Task: estimate the DFT (PBEsol) result for ordered Hg0.75Mg0.25Se0.25Te0.75 in Pmm2.
Answer: heat of formation -0.3 eV atom⁻¹

Q: What does DFT (r2SCAN) give for chalcopyrite AgAlSe2?
A: The heat of formation is -0.7 eV atom⁻¹.

Task: estimate the MACE-MPA-0 (machine-learned potential) result for Cu2SnSb in R-3m.
Answer: heat of formation 0.2 eV atom⁻¹

Q: What does DFT (PBEsol) give for ordered SrMgAgSi1.5Ge0.5 in C2?
A: The heat of formation is -0.4 eV atom⁻¹.

Task: estimate the DFT (PBEsol) result for Al5AsNP3 in R3m.
Answer: heat of formation -0.5 eV atom⁻¹

Task: estimate the DFT (PBEsol) result for ordered In0.8Ga0.2N in I-4 (remark: doubtful: two programs disagree under PBEsol).
Answer: heat of formation -0.1 eV atom⁻¹

Task: estimate the OFR2 result for NiAu3 in P4/mmm.
Answer: heat of formation 0.0 eV atom⁻¹

Task: estimate the r²SCAN+rVV10 result for C40 Si2V in P6222 (remark: doubtful: it includes the strain energy of another functional's geometry).
Answer: heat of formation -0.5 eV atom⁻¹
Experiment gives it a formation enthalpy of -125.52 kJ/mol, or -0.43364 eV/atom (298 K).

Q: What does BEEF-vdW give for AlLa2N5Sc2 in R3m?
A: The heat of formation is -1.3 eV atom⁻¹.

Q: What does DFT (r2SCAN) give for GaRu4Sc2Zn in P4/mmm?
A: The heat of formation is -0.3 eV atom⁻¹.

Q: What does r²SCAN+SOC give for Au2Cu2SbSn in R3m?
A: The heat of formation is 0.1 eV atom⁻¹.

Q: What does r²SCAN+rVV10 give for ScTiMn4 in F-43m (remark: doubtful)?
A: The heat of formation is 0.0 eV atom⁻¹.

Q: What does r²SCAN+rVV10 give for Cu2InPd2Sn in I4mm?
A: The heat of formation is -0.3 eV atom⁻¹.

Q: What does hybrid DFT (HSE06) give for MgO4Sn3 in Amm2 (remark: doubtful: it includes the strain energy of another functional's geometry)?
A: The heat of formation is -1.5 eV atom⁻¹.

Q: What does DFT (r2SCAN) give for AuBHg2S2Se2 in Pmn21?
A: The heat of formation is -0.2 eV atom⁻¹.

Q: What does DFT (LDA) give for Bi2Te3 in R3m (remark: doubtful: it includes the strain energy of another functional's geometry)?
A: The heat of formation is -0.2 eV atom⁻¹.
As measured, Bi2Te3 (R-3m) has a formation enthalpy of -78.24 kJ/mol (298 K).

Task: estimate the DFT (PBEsol) result for ordered KNa0.5Li0.5ZnSe2 in C222.
Answer: heat of formation -1.0 eV atom⁻¹

Q: What does DFT (r2SCAN) give for B2Al2PAs3 in Cm?
A: The heat of formation is -0.2 eV atom⁻¹.

Task: estimate the vdW-DF2 result for C3FLa2LiO9 in P-6m2.
Answer: heat of formation -2.6 eV atom⁻¹

Q: What does PET-MAD-S 1.6 (machine-learned potential) give for CuLaScSi2 in I-4m2?
A: The heat of formation is -0.7 eV atom⁻¹.

Task: estimate the DFT (PBEsol) result for As4Li6LuY in C2/m.
Answer: heat of formation -1.0 eV atom⁻¹

Task: estimate the MS1 result for Al3MnRh2 in P4/mmm.
Answer: heat of formation -0.9 eV atom⁻¹

Q: What does DFT (LDA) give for Al5As2N2P in R3m (remark: doubtful: it includes the strain energy of another functional's geometry)?
A: The heat of formation is -0.7 eV atom⁻¹.

Q: What does SevenNet-0 (machine-learned potential) give for InO4P in I-4?
A: The heat of formation is -2.0 eV atom⁻¹.